DFT results

Within r2SCAN, a (10-10)-oriented Y2PdAs2 surface (P63mc) (3.7 Å slab) is found to have a mean nearest-neighbor separation of 2.642 angstrom, a vertical distance between the film's topmost and bottommost nuclei of 5.585 angstrom and a shortest interatomic contact of 2.387 angstrom. SnGe2SiSe4S4 (P2) was studied in PBEsol, where its bulk elastic modulus equals 19 GPa. Within HSE06, Pd3Au3Ag3InSn5 (R3) is found to have a N(E) within ~0.4 eV of EF of 0.230 states/eV per atom. Within LDA, LiNbO2 (P63/mmc) is found to have a computed widest DOS gap near the Fermi level EF of 1.622 eV and a computed electronic gap between occupied and empty levels of 1.622 eV. a (11-20)-oriented NiCuSb2 surface (P-3m1) (6.1 Å slab) was studied in PBEsol, where its N(E) within ~0.2 eV of EF equals 0.546 states/eV per atom. A Si dopant on a Sb site in Zn2Sn2P3Sb (C2) (1-in-4 replacement) was studied in HSE06 (remark: doubtful: it includes the strain energy of another functional's geometry), where its substitution energy E_sub equals 1.4 eV. Within HSE06, BiAs2S4 (P1) is found to have a computed widest DOS gap near the Fermi level EF of 1.964 eV and a computed electronic gap between occupied and empty levels of 1.964 eV. Within r2SCAN, a (001)-oriented MgY2 surface (Cmcm) (10.8 Å slab) is found to have a vacuum work function of 3.5 eV.